We ran DFT-HSE06 on Co on Zr's site in monoclinic ZrO2 (P21/c) (charge +2, spin 5/2, about C1 symmetry, nucleus: Co with 6 O at 1.73 to 2.18 Å, part of the defect and with the most spin) (remark: transition-metal guests' couplings missed their lab check; a lower, rearranged state exists; the ground state is unsure; the orbital term is left out, and may be large) and found that its A$_{iso}$(⁵⁹Co) is -52.5 MHz and its axial part (A$_∥$ − A$_{iso}$)/2 of the ⁵⁹Co hyperfine coupling is -24.6 MHz.
We ran PBEsol on HSE06 geometries on a Co$_{Si}$ center in zinc-blende SiGe (F$\bar{4}$3m) (an ordered alloy, charge -2, spin 3/2, about Td symmetry, nucleus: Co with 4 Ge at 2.36 Å, part of the defect and with the most spin) (remark: transition-metal guests' couplings missed their lab check; the orbital term is left out, and may be large) and found that its A$_{iso}$(⁵⁹Co) is -30.6 MHz and its axial part (A$_∥$ − A$_{iso}$)/2 of the ⁵⁹Co hyperfine coupling is 0.00 MHz.